First-principles data

At the DFT-r2SCAN level, the (0 0 1) surface of BaSrCu2O4 (space group P4/mmm) shows a surface energy per unit area of 0.96 J/m². According to DFT-r2SCAN, Mn2Pd3 (space group Cmmm) has a K_0 of 147 GPa. According to PBEsol+DMFT at 600 K, paramagnetic, KV4O8 (space group I4/m) has a m*/m_band (DMFT) of 3.70, a Sommerfeld coefficient γ per formula unit from DMFT of 135.8 mJ/(mol K²), an equal-time local moment from DMFT of 1.683 μB, a local magnetic moment at long times in dynamical mean-field theory of 1.10 μB and a DMFT-calculated electronic gap of the paramagnet of 0.0 eV. According to DFT-r2SCAN, PbMg2F6 (space group P4/mmm) has a computed VBM–CBM gap of 5.90 eV. At the r2SCAN+rVV10 level, ZrTa2Se6 (space group C2/m) shows a mean Li half-cell voltage on discharge to 0.05 V of 1.27 V, a Li storage capacity down to 0.05 V of 347 mAh/g and a ΔV/V_0 after Li uptake to a lower cutoff of 0.05 V of 82 %. According to a test of r2SCAN+U's magnetic order (no splitting calculated), CuV4O11 (space group Cm) (remark: not an altermagnet) has a HSE06 mean altermagnetic band splitting of 0.000 eV. According to DFT-r2SCAN, Fe3Ni (space group Cmmm) has an enthalpy of formation of -0.03 eV atom⁻¹. According to DFT-HSE06, MgGaF5 (space group C222_1) has a computed VBM–CBM gap of 8.34 eV. According to DFT-r2SCAN, C14 FeBe2 (space group P63/mmc) has a computed VBM–CBM gap of 0.00 eV. In the lab, FeBe2 (P63/mmc) shows a band gap of 0 eV (a metal, no gap). According to DFT-r2SCAN, GeSi2O6 (space group C2/c) has a K_0 of 25 GPa. At the derived from DFT (r2SCAN) level, Rb2Mo3O10 (space group C2/c) shows a r²SCAN bandgap before the G₀W₀ correction of 3.80 eV. According to DFT-r2SCAN, ZrTaN3 (space group Pnma) has a computed VBM–CBM gap of 0.16 eV. According to r2SCAN+U, Cu11V6O26 (space group P-1) has a mass density of 4.78 g/cm³ and a signed distance to the hull of all other phases (positive above) of 6 meV/atom. In experiments on it, the density is 4.776 g/cm³ (fingerite, from X-ray cell). At the r2SCAN+rVV10 level, LuRuGe (space group Pnma) shows a modulus of rigidity of 52 GPa and an E-modulus of 141 GPa. According to DFT-r2SCAN, Co2WAl (space group Fm-3m) has a largest site-resolved magnetic moment of 1.37 μB, a magnetization of 0.68 T, a Fermi-level spin polarization magnitude of 88 % and an energetic preference for ferromagnetism over the lowest-lying alternative ordering of 101 meV per magnetic atom. At the DFT-r2SCAN level, NiCuAl (space group Cmcm) shows a mass density of 7.07 g/cm³, a signed distance to the hull of all other phases (positive above) of 37 meV/atom, an energy of cohesion of 4.46 eV atom⁻¹ and a DOS at the Fermi level of 0.26 per eV per atom. At the DFT-r2SCAN level, the (0 1 0) surface of Hf2Co7 (space group Fmmm) shows a surface energy per unit area of 2.44 J/m². According to DFT-r2SCAN, Co3In2Ge2 (space group Immm) has an enthalpy of formation of 0.10 eV atom⁻¹. According to DFT-r2SCAN, the (0001) surface of Y6VO12 (space group R-3) has a work function φ of 6.20 eV. According to DFT-HSE06, KBaBiO4 (space group I4mm) has a computed min. direct gap of 2.86 eV. At the DFT-r2SCAN level, Mg3In5 (space group I4/mmm) shows a mass density of 5.71 g/cm³, a signed distance to the hull of all other phases (positive above) of 17 meV/atom, an energy of cohesion of 2.24 eV atom⁻¹ and a DOS at the Fermi level of 0.36 per eV per atom. According to r2SCAN+rVV10, SbSiTe3 (space group R-3) has a mean atomic volume of 32.6 Å3/atom. According to DFT-r2SCAN, CdSb2O6 (space group P-31m) has a net magnetic moment μ of 0.00 Bohr magnetons per atom. At the r2SCAN+rVV10 level, Sn3Se4 (space group Pbam) shows an enthalpy of formation of -0.43 eV atom⁻¹.